Calculated properties

Crystal, Space group, Method, Result
RhBi3, Pnma, r2SCAN+rVV10, electronic density of states N(EF) with SO coupling 0.57 per eV per atom
Rb2KYCl6, P21/c, r2SCAN+rVV10, formation energy from the elements -2.5 eV per atom
Tl2AuBr4, #123, r2SCAN+rVV10, net magnetization 0.0 μB per atom
La2RuAg, P4/mmm, DFT-r2SCAN, R at λ = 450 nm 55 %; R at λ = 550 nm 54 %; R at λ = 633 nm 51 %; R at λ = 650 nm 51 %
Ti2CoP, #11, DFT-r2SCAN, average Bader volume per Ti atom 10.1 Å^3; average Bader volume per Co atom 16.1 Å^3; average Bader volume per P atom 18.8 Å^3
C12H15Cl3NO5P, P21, r2SCAN+rVV10, m*_DOS (electrons) 15 m_0; conduction-band effective DOS at 300 K 1.4e+21 per cm³; energy distance from the lowest conduction band to the next 0.00 eV; effective mass (holes) 29 m_0; valence band DOS mass 13 m_0; VB effective density of states at 300 K 1.1e+21 per cm³
Zr3Te4S2, #156, r2SCAN+rVV10, reflectance dip wavelength 440 nm; R_min at the reflectivity dip 25 %
Ca2Cu5Al12, #166, DFT-r2SCAN, average volume per atom 16 Å³ per atom